Calculated properties

1. Ni_5 cluster on the clean GaN(10-10) surface, best structure from the search, no reaction with the substrate: rev-vdW-DF2 (remark: the same calculation in r2SCAN+rVV10 missed its lab check; the program warned about an electronic state) per-atom atomisation energy of the adsorbed cluster into gas-phase atoms, leaving the clean slab 3.78 eV
2. orthorhombic (oIII, Pca2_1) HfO2 with 3.12% of its oxygen sites left vacant without charge compensation, (001) film, biaxial misfit strain +2%, Hf32O62 computational cell: HSE06 on r2SCAN+rVV10 geometries (remark: not checked against measurements) calculated band gap (counting any defect levels) 2.09 eV
3. ZnMe2 adsorbed on Ru(0001), with a quarter layer of O in hcp hollows (2×2), molecular adsorption, coverage 0.99 nm⁻²: r2SCAN+rVV10 (remark: at best metastable, as a reacted form is lower in r2SCAN+rVV10) total Bader charge summed over the adsorbate atoms, net of nuclear charge 0.06 e, adsorbate-induced work-function shift, Δφ -0.44 eV
4. gas-phase oxidative addition MoCp(CO)(NO) + NH3 → MoH(NH2)Cp(CO)(NO): ωB97M-V//ωB97X-D3(BJ) (ωB97X-V for some structures) (remark: this method missed its lab check on activation energies) ΔH‡ (298 K, singlet path, vs. separated reactants) 13.8 kJ mol⁻¹
5. dissociation of gaseous TaH4⁺ into TaH3 and H⁺: ωB97M-V//ωB97X-D3(BJ) (remark: not checked against measurements) energy change on dissociation at 0 K 8.60 eV
6. one Re atom on free-standing monolayer 1H-MoS2 with a 21.8° tilt boundary of pentagons and heptagons, with Mo-Mo bonds: r2SCAN+rVV10 (remark: this method missed its lab check) energy relative to bulk Re at its deepest site 1.80 eV, energy of the most strongly bound site measured from the adatom state on the pristine sheet -4.47 eV
7. zinc blende BN, substitutional Ti on the B site, q = +1, no scattering by free electrons or holes: PBEsol (partly with r2SCAN force constants) + T-matrix and Boltzmann transport (remark: the same calculation in r2SCAN missed its lab check on dopants that give free carriers; the defect's scattering is probably a little low; from a small supercell, whose images affect the defect strongly) n_defect for a 10% reduction in κL at room temperature 2.7e+18 per cm³, n_defect for a 50% reduction in κL at room temperature 5.1e+19 per cm³
8. low-density a-InGaZnO4 model with ρ = 5.24 g·cm⁻³, In atom (bonded to 5 O; 3.77 Å from the defect) at an O vacancy holding one H (charge +1; as H on metal; the missing O was bonded to 1 In, 1 Ga and 1 Zn; nearest metals Ga at 1.6 Å, Zn at 2.1 Å, In at 2.5 Å, Zn at 3.0 Å and In at 3.6 Å): r²SCAN (remark: not checked against measurements; a learned potential made the glass; without the cell's charged background, about 0.2 eV higher per unit of positive charge; with the core hole its sign may differ) In 1s binding energy shift in the initial-state approximation, relative to the In mean in the pristine film 0.31 eV, In 1s BE shift (initial state only, same atom, defective minus pristine) 0.04 eV
9. extra H atom at the dangling bond of a C atom bound to three Si atoms near the interface in model 2 of SiO2 on the (0001) and (000-1) faces of 4H-SiC, distance from interface 2 1.0 Å, within 4H-SiC, (000-1) C-face in contact with SiO2: r²SCAN (remark: one site in one model; a lower structure may be missing; the same calculation in HSE06 missed its lab check) reaction energy of defect passivation against molecular H2, with the Fermi level half the band gap above the 4H-SiC valence band edge (positive if endothermic, negative if exothermic) -1.89 eV
10. isolated system of one neutral nickel atom and one neutral bismuth atom, lowest-lying state found, measured from the free-atom dissociation limit: scalar-relativistic r2SCAN (remark: not checked against measurements) pair interaction energy at an interatomic distance of 0.35 Å 8185.1 eV, pair interaction energy at an interatomic distance of 0.4 Å 5618.2 eV, pair interaction energy at an interatomic distance of 0.45 Å 3981.7 eV, pair interaction energy at an interatomic distance of 0.5 Å 2867.0 eV, pair interaction energy at an interatomic distance of 0.6 Å 1517.7 eV, pair interaction energy at an interatomic distance of 0.7 Å 849.1 eV
11. Co (P6_3/mmc), free-standing 0.98 nm diameter [2-1-10] nanowire, 18 atoms/cell, 300 K, I ∥ wire axis: RPBE on rescaled PBEsol geometries (remark: not checked against measurements; a lower magnetic state may have been missed) ballistic conductance 14.3 G₀, ballistic conductance normalised to cross-sectional area 1.40 ×10¹⁵ S/m², area-normalized ballistic conductance relative to bulk 1.31, (σ/τ)/(σ/τ)_bulk at equal constant τ 1.27, percentage of ballistic conductance carried by majority-spin electrons 42 %
12. an extra Al atom in amorphous SiBCN with 8% H, charge +3, Fermi level at mid-gap, mean over cells' lowest sites: DD-PBE0 on r2SCAN geometries (remark: not checked against measurements; the glass is a bond-switching model; the guest binds to a flaw of the glass in some cells; the glass settled further in some cells) solution energy relative to a free aluminum atom -3.43 eV
13. MgIn (P4/mmm): RPBE (remark: not checked against measurements) ρλ along the a axis at constant λ 7.70 ×10⁻¹⁶ Ω m², c-axis ρ₀λ figure of merit in the constant-mean-free-path approximation 8.74 ×10⁻¹⁶ Ω m², direction-averaged ρ₀λ product (constant mean free path approximation) 8.01 ×10⁻¹⁶ Ω m²
14. amorphous GaZnO_x (Ga/Zn = 1/1), Ga atom (neighbours O at 1.84, 1.90 and 1.91 Å; nearest metal Zn at 2.74 Å; 1.82 Å from the defect) with the most spin in its sphere at an O vacancy (charge +1; the missing O was bonded to 2 Ga and 1 Zn; nearest metals Zn at 1.5 Å, Ga at 1.8 Å, Ga at 3.0 Å, Ga at 3.1 Å and Ga at 3.3 Å): LAK on r2SCAN geometries (remark: a learned potential made the glass; this form is never the stable one in HSE06) s-projected atomic spin population (PAW sphere) 0.117 electrons, spin-up minus spin-down p occupancy of the atom's PAW sphere 0.100 electrons, d-orbital spin population in the atom's PAW sphere 0.002 electrons
15. SnO2 (P42/mnm) with As on 4.17% of the Sn sites (1.1×10²¹ cm⁻³), periodic array of neutral dopants, at the undoped r2SCAN lattice, no spin-orbit coupling: TASK on r2SCAN geometries (remark: not checked against measurements) Fermi level relative to the conduction band minimum of the undoped host at the same electron concentration with a jellium background 1.215 eV
16. Cl on O's site in amorphous In-Ga-Zn oxide (In:Ga:Zn = 3:1:1), at an O site originally bonded to Zn at 1.96 Å, Zn at 2.06 Å, In at 2.08 Å, Zn at 2.14 Å, Fermi level at the conduction band minimum, against ½Cl2 and ½O2: DD-PBE0 (remark: a learned potential made the glass; not checked against measurements; one site in one model; the ion has left its site, so it's more like an interstitial near a neutral vacancy) E^f (q = -1) 2.41 eV